DFT results

LaZrPt (space group Pnma, #62), (1 1 2) slab | r2SCAN | work function φ 3.19 eV
Cd$_{24}$Zn$_7$MnO$_{32}$ (space group Cm, #8) | r2SCAN | largest atomic magnetic moment 3.62 μB | spontaneous magnetization 0.00 T | modulus of the electron spin polarization P(E$_F$) 0.00 % | magnetic energy difference ΔE = E$_{other}$ − E$_{FM}$ (lowest-energy other order) -5 meV per magnetic atom